DFT results

With transition-state theory with Eckart tunneling on PBE0-D3(BJ)//ωB97X-D3(BJ), we obtain for the gas-phase ligand exchange ZrF4 + SiH2Cl2 → ZrHF3 + SiHCl2F (remark: not checked against measurements) a common logarithm of the high-pressure limiting rate coefficient in cm³ molecule⁻¹ s⁻¹ at 100 °C of -24.9, a common logarithm of the high-pressure limiting rate coefficient in cm³ molecule⁻¹ s⁻¹ at 200 °C of -22.8, a common logarithm of the high-pressure limiting rate coefficient in cm³ molecule⁻¹ s⁻¹ at 300 °C of -21.4 and a common logarithm of the high-pressure limiting rate coefficient in cm³ molecule⁻¹ s⁻¹ at 400 °C of -20.4.